When HgNa₂KF₈ (P2/m, no. 10) is calculated with r2SCAN shifted to the HSE06 gap, the n (λ = 589 nm, E at 21° to a) is 1.68, the refractive index along the b axis at 589 nm is 1.80 and the n at 589 nm along the indicatrix axis 23° from the crystallographic c axis is 1.95.
When the 197Au Mössbauer parameters of Au₂Sr₃ (R-3, no. 148) is calculated with r2SCAN, the QS(Au) is -1.08 mm/s, the principal EFG component Vzz at the Au site is -8.99 ×10²¹ V/m² and the Au quadrupolar asymmetry parameter ηQ is 0.92.
We ran r2SCAN+rVV10 on Rh(111) bonded to lithium niobate-type LiTaO₃(11−20) (remark: this method failed a lab check: a work of adhesion's change between two substrates) and found that its reversible work per unit area to separate the interface into two free surfaces is 1.19 J m⁻², its interfacial work of adhesion (bounded above by 2γ of the metal) is 1.19 J m⁻² and its angle of contact is 124 deg.
We ran r2SCAN+U+rVV10 shifted to the HSE06 gap on MoK₂Br₆ (I4/m, no. 87) and found that its α_direct at λ = 589 nm is 9.6 per μm.
We ran r2SCAN on BiCaO₃ (R3, no. 146) and found that its 1D u_rms(Ca) at 298 K is 0.085 Å, its 1D u_rms(Bi) at 298 K is 0.071 Å and its 1D u_rms(O) at 298 K is 0.095 Å.
We ran r2SCAN on Al₂RuFe (I4/mmm, no. 139) and found that its number of electrons in occupied 3d states per Fe atom is 6.8, its normalized first moment of the occupied Fe 3d projected density of states about EF is -2.51 eV, its number of electrons in occupied 4d states per Ru atom is 7.7, its normalized first moment of the occupied Ru 4d projected density of states about EF is -2.48 eV, its number of electrons in occupied 3p states per Al atom is 2.2 and its normalized first moment of the occupied Al 3p projected density of states about EF is -4.02 eV.
We ran r2SCAN with spin–orbit coupling on Rb2Mo(IO3)6 (R-3) and found that its orbital moment of Mo for c-axis magnetisation is -0.066 μB and its orbital moment per Mo atom (M ∥ a) is -0.110 μB.
We ran r2SCAN+rVV10 with HSE06 band edges on La substituting for Ba in BaTe₂F₁₀ (C2/c, no. 15) and found that its ZPL (h⁺ capture at q = -1) is 4.28 eV, its relaxation energy for hole capture in charge state -1 is 1.38 eV, its mean energy of the phonons coupled to hole capture by a centre of charge -1 is 41 meV, its peak photon energy emitted if hole capture by the -1 charge state is radiative is 2.90 eV and its emission FWHM at 300 K for hole capture in charge state -1 is 0.69 eV.
We ran r2SCAN+rVV10 shifted to the HSE06 gap on PdK₆As₂ (R-3m, no. 166) and found that its α_direct at λ = 589 nm is 26 per μm.
We ran r2SCAN on the 197Au Mössbauer spectrum of EuAu2Si2 (I4/mmm) and found that its QS(Au) is -0.92 mm/s, its principal EFG component Vzz at the Au site is -8.68 ×10²¹ V/m² and its Au quadrupolar asymmetry parameter ηQ is 0.01.
We ran GW (G0W0@HSE06) on Sn₃PbTe₄ (Pm-3m, no. 221) and found that its calculated energy gap is 0.29 eV.
When BeCd₄Te₅ (I-4, no. 82) is calculated with r2SCAN+rVV10 and r2SCAN, the hole polaron effective mass is 0.63 m₀.
When MgCm2IrO6 (P21/c) is calculated with r2SCAN, the Ir quadrupolar coupling magnitude is 488 MHz and the highest NQR transition frequency for Ir is 247 MHz.
When RhSbS₄ (C2/m, no. 12) is calculated with r2SCAN with spin–orbit coupling (remark: The undoped crystal's own electrons and holes change the coefficient by 10 μV/K or more up to 10¹⁸ per cm³ at 900 K, and the second set's often at heavier doping and lower temperature too. Those values hang on the gap, and on giving electrons and holes the same relaxation time. r2SCAN usually makes a gap too narrow. HSE06 gives these bands a gap of 1.69 eV), the zero-doping Seebeck coefficient at 600 K in the second most conductive principal direction is -110 μV/K.
We ran r2SCAN with spin–orbit coupling on FePd6In (P4/mmm) and found that its orbital moment of Fe for c-axis magnetisation is 0.056 μB and its orbital moment per Fe atom (M ∥ a) is 0.059 μB.
When the 197Au Mössbauer parameters of Au₂Cs₂P₂S₆ (C2/m, no. 12) is calculated with r2SCAN+rVV10, the QS(Au) is -5.73 mm/s, the principal EFG component Vzz at the Au site is -54.0 ×10²¹ V/m² and the Au quadrupolar asymmetry parameter ηQ is 0.07.
When TlTcBr6 (C2/m) is calculated with r2SCAN+rVV10 shifted to the HSE06 gap, the α_direct at λ = 589 nm is 17 per μm.
We ran r2SCAN with spin–orbit coupling on Zr2VPt (P4/mmm) and found that its orbital moment per Zr atom (M ∥ a) is -0.010 μB and its orbital moment per V atom (M ∥ a) is -0.045 μB.
We ran r2SCAN with spin–orbit coupling on electron transport in Pd₂Y₃Si₃ (Cmcm, no. 63) (remark: The undoped crystal's own electrons and holes change the coefficient by 10 μV/K or more up to 10²¹ per cm³ at 300 K, up to 10²¹ at 600 K and up to 10²¹ at 900 K, and the second set's often at heavier doping and lower temperature too. Those values, of which some even have their sign reversed, hang on the overlap, and on giving electrons and holes the same relaxation time. HSE06 gives these bands no gap) and found that its absolute Seebeck coefficient S(T = 300 K) at doping level N = 1e+21 cm⁻³ is 4 μV/K.
We ran r2SCAN with spin–orbit coupling on CuNi₄Co (P4/mmm, no. 123) and found that its MAE per unit volume is 0.23 MJ/m³, its MAE is 0.018 meV per magnetic atom, its μ₀H_K is 0.67 T, its hardness parameter κ is 0.63 and its upper limit of the energy product is 140 kJ/m³.
When ZnCo₃Y₂Ge₄ (P-4m2, no. 115) is calculated with r2SCAN with spin–orbit coupling, the MAE per unit volume is -0.13 MJ/m³ and the MAE is -0.14 meV per magnetic atom.
We ran r2SCAN+U shifted to the HSE06 gap on vanadium(IV) oxide (VO₂) (Imm2, no. 44) and found that its α_direct at λ = 589 nm is 42 per μm.
We ran r2SCAN on Y2PtGe (P21/m) and found that its principal EFG component Vzz at the Pt site is 40.0 ×10²¹ V/m² and its Pt quadrupolar asymmetry parameter ηQ is 0.16.
We ran r2SCAN on BaIr2Ga2B (P4/mmm) and found that its Ir quadrupolar coupling magnitude is 410 MHz and its highest NQR transition frequency for Ir is 206 MHz.
We ran r2SCAN on GaIn₆Zn (Amm2, no. 38) and found that its convex hull distance ΔE_hull is 95 meV per atom.
We ran r2SCAN on AgGaGeS4 (I-4) and found that its hole polaron effective mass is 2.4 m₀.
We ran r2SCAN with spin–orbit coupling on Pd₉CrSc₂ (P4/mmm, no. 123) and found that its MAE per unit volume is 0.18 MJ/m³ and its MAE is 0.21 meV per magnetic atom.
When holes in the valence band of magnesium monoxide (MgO) (P6₃/mmc, no. 194) is calculated with HSE06 with spin–orbit coupling, the absolute Seebeck coefficient S(T = 900 K) at doping level N = 1e+18 cm⁻³ is 832 μV/K, the absolute Seebeck coefficient S(T = 900 K) at doping level N = 1e+19 cm⁻³ is 633 μV/K, the absolute Seebeck coefficient S(T = 900 K) at doping level N = 1e+20 cm⁻³ is 436 μV/K and the absolute Seebeck coefficient S(T = 900 K) at doping level N = 1e+21 cm⁻³ is 245 μV/K.
We ran r2SCAN on Pt₂ThB₂C (I4/mmm, no. 139) and found that its principal EFG component Vzz at the C site is -2.41 ×10²¹ V/m².
We ran r2SCAN with spin–orbit coupling on Ni₅S₄ (I-42m, no. 121) and found that its MAE per unit volume is 0.042 MJ/m³ and its MAE is 0.011 meV per magnetic atom.
When HgLi₂Rb₃F₈ (P-3m1, no. 164) is calculated with r2SCAN, the principal EFG component Vzz at the Hg site is -4.81 ×10²¹ V/m² and the Hg quadrupolar asymmetry parameter ηQ is 0.00.
When AuMgSc₂ (P4/mmm, no. 123) is calculated with r2SCAN, the principal EFG component Vzz at the Au site is 20.3 ×10²¹ V/m², the Au quadrupolar asymmetry parameter ηQ is 0.00, the Au quadrupolar coupling magnitude is 269 MHz and the highest NQR transition frequency for Au is 134 MHz.